DFT results

Formula, Symmetry, System, Functional, Remark, Result
Al3Ir, P6_3/mmc, "free-standing 0.21 nm thick (11-20) film, 1 monolayer", r2SCAN, partly reconstructed from the ideal cut, density of states at the Fermi level 0.603 states/(eV atom)
Al3Sc, Pm-3m, "free-standing 1.3 nm thick (110) film, 9 atomic layers thick, Al-terminated top and bottom, top side covered with 4.2 ordered F adatoms per nm²", RPBE on rescaled r2SCAN geometries, -, density of states at the Fermi energy per conductor atom 0.442 states/(eV atom)
TaAs, I4_1md, "free-standing 1.17 nm thick (001) film, non-symmetric slab, 8 layers of atoms, tantalum-terminated upper face decorated with ordered oxygen adatoms at an areal density of 8.4 nm⁻²", PBEsol on rescaled r2SCAN geometries, -, density of states at the Fermi energy per conductor atom 0.278 states/(eV atom)
Rh, Fm-3m, "randomly placed Sb atoms on Rh sites, 2.9 for every 100 atomic sites of the perfect crystal", PBEsol, -, density of states at the Fermi level 1.2 states/(eV atom)
Ni2Al3, P-3m1, "free-standing 1.06 nm diameter [0001] nanowire, Al19Ni13 per period, 32 atoms in total", r2SCAN, -, density of states at the Fermi level 0.615 states/(eV atom)
amorphous Ru50Zr50 (a-Ru50Zr50), -, generated by melt quenching, r2SCAN on PBEsol geometries, a learned potential made the glass, density of states at the Fermi level 0.74 states/(eV atom)
OsSi, Pm-3m, "free-standing 0.62 nm thick (110) film, number of atomic layers N = 3", PBEsol + non-self-consistent spin-orbit coupling on rescaled r2SCAN geometries, -, density of states at the Fermi level 0.732 states/(eV atom)
CoAl, Pm-3m, "antisite disorder, long-range order parameter 0.51, where 1 is ordered and 0 random, begun with parallel moments", PBEsol, "a cell changed shape, which a film might not allow", density of states at the Fermi level 0.77 states/(eV atom); per-atom energy increase over the pristine crystal 0.315 eV/atom
CuAl2, I4/mcm, "randomly placed Ti atoms on Al sites, c = 2.9/100 per lattice site, or 4% relative to Al sites only", LDA on PBEsol geometries, -, density of states at the Fermi level 0.36 states/(eV atom)
ScAl, Pm-3m, "free-standing 0.6 nm diameter [100] nanowire, Al3Sc2 per period, 5 atoms in total", r2SCAN, "magnetic here, unlike the bulk, perhaps spuriously; functionals differ widely on its moments; another spin state competes", density of states at the Fermi level 0.265 states/(eV atom)
RuSi, Pm-3m, "free-standing 0.96 nm diameter [110] nanowire, Ru12Si12 per period, 24 atoms in total", PBEsol + non-self-consistent spin-orbit coupling on rescaled r2SCAN geometries, -, density of states at the Fermi level 0.369 states/(eV atom)
Ni, Fm-3m, "free-standing 0.59 nm diameter [100] nanowire, 9 atoms per repeat", r2SCAN on rescaled PBEsol geometries, -, density of states at the Fermi level 1.12 states/(eV atom)
HfSi2, Cmcm, "free-standing 0.82 nm diameter [100] nanowire, Hf4Si8 per period, 12 atoms in total", PBEsol on rescaled r2SCAN geometries, partly reconstructed from the ideal cut, density of states at the Fermi level 0.800 states/(eV atom)
OsAl, Pm-3m, "free-standing 0.45 nm thick (100) film, 3 atomic layers, both faces Al-terminated", r2SCAN, "the relaxation wasn't fully converged; magnetic here, unlike the bulk, perhaps spuriously", density of states at the Fermi level 0.398 states/(eV atom)
Ru, P6_3/mmc, "randomly placed Ge atoms on Ru sites, 3.1 for every 100 atomic sites of the perfect crystal", LDA on PBEsol geometries, -, density of states at the Fermi level 0.80 states/(eV atom)
Al, Fm-3m, "randomly placed Ga atoms on Al sites, 25.0 for every 100 atomic sites of the perfect crystal", r2SCAN on PBEsol geometries, "a cell changed shape, which a film might not allow", density of states at the Fermi level 0.39 states/(eV atom)
PdSi, Pnma, "free-standing 0.86 nm diameter [001] nanowire, Pd12Si12 per period, 24 atoms in total", PBEsol + non-self-consistent spin-orbit coupling on rescaled r2SCAN geometries, partly reconstructed from the ideal cut, density of states at the Fermi level 0.325 states/(eV atom)
TiAl, P4/mmm, "free-standing 1.83 nm thick (110) film, 13-atomic-layer film, symmetric Al termination, indexed in the four-atom cell setting", r2SCAN, "magnetic here, unlike the bulk, perhaps spuriously; functionals differ widely on its moments", density of states at the Fermi level 0.580 states/(eV atom)
CoSi, P2_13, "free-standing 0.76 nm thick (111) film, H-covered top face (3 atoms per nm², ordered), Co termination cut 0.71 Å above the next Si layer, opposite face unlike it, 12 atomic planes", PBEsol on rescaled r2SCAN geometries, functionals differ widely on its moments, density of states at the Fermi energy per conductor atom 0.660 states/(eV atom)
CoSi2, Fm-3m, "randomly placed Pd atoms on Co sites, c = 12.1/100 per lattice site, or 36% relative to Co sites only", PBEsol, -, density of states at the Fermi level 0.28 states/(eV atom)
IrAl, Pm-3m, "randomly placed interstitial N atoms, 11.8 per 100 lattice sites, initial site selected by a machine-learning potential", LDA on PBEsol geometries, the interstitials may not be on their most stable site; many interstitials left their starting site, density of states at the Fermi level 0.23 states/(eV atom)
Al2Sc, Fd-3m, "free-standing 1.69 nm thick (110) film, 13-layer slab, Al-terminated on both sides", PBEsol on rescaled r2SCAN geometries, -, density of states at the Fermi level 0.651 states/(eV atom)